Calculated properties

Compound & Space group & System & Functional & Remark & Result \\
\hline
triclinic BaCrP$_2$O$_7$ (010) & P$\bar{1}$ & top layer 2 O, then Cr & r2SCAN+U & - & outward displacement of the outermost O atoms relative to the slab centre -0.05 angstrom \\
trigonal BiGaTeO$_6$ & P312 & Bi$_\text{Ga}$ & r2SCAN with HSE06 band edges & further charges may be stable & PL FWHM (300 K, electron capture, initial charge +2) 0.70 eV \\
zinc-blende BAs & - & H$_\text{i}$ diffusion, +1 charge state & r²SCAN & this method missed its lab check & three-dimensional diffusion barrier 0.76 eV \\
hawleyite (CdS) & - & S$_\text{Cd}$ & DD-RSH-CAM & further charges may be stable & ZPL position for electron capture by a center of charge +1 1.51 eV; lattice relaxation energy for electron capture by the +1 charge state 0.59 eV; mean energy of the phonons coupled to electron capture by a center of charge +1 24 meV; classical activation energy for non-radiative electron capture by a centre of charge +1 0.36 eV; vertical emission energy for radiative electron capture by the +1 state 0.92 eV; PL FWHM (300 K, electron capture, initial charge +1) 0.43 eV \\
triclinic Cu$_2$ZnSnSeS$_3$ & P1 & F$_\text{S}$, 1a (0.86, 0.87, 0.23), allowed μ$_i$ giving the lowest defect ΔH$_f$ & r2SCAN with HSE06 band edges & further charges may be stable & E$_{form}$ at the VBM (q = +1) 0.67 eV; E$_{form}$ at the VBM (q = 0) 1.50 eV; E$_{form}$ at the VBM (q = -1) 2.20 eV; E$_{form}$ at the VBM (q = -2) 4.17 eV \\
half-Heusler YPdSb & - & Ge$_\text{Sb}$, defect formation energy minimized over growth conditions & r2SCAN with HSE06 band edges & - & defect formation energy E^f for a mid-gap Fermi level 0.20 eV \\
C12H16CaK2N12O16 & C2/m & Ba on K's site & r2SCAN+rVV10 with HSE06 band edges & further charges may be stable & no-phonon line energy for hole trapping by the defect in charge state 0 4.73 eV; structural relaxation energy after a defect of charge 0 captures a hole 1.62 eV; ⟨ħω⟩ (h⁺ capture, initial q = 0) 141 meV; lower limit of the Huang-Rhys parameter for hole capture at q = 0 11.5; crossing-point barrier for nonradiative multiphonon hole capture by the center in charge state 0 1.49 eV; PL peak position for radiative hole capture by the 0 charge state 3.11 eV \\
orthorhombic Ca$_2$Ge (001) & Pnma & top layer Ca, then Ge & r²SCAN & - & bulk CBM minus lowest unoccupied surface-state energy 0.28 eV; mean in-plane tensile surface stress -0.2 N/m \\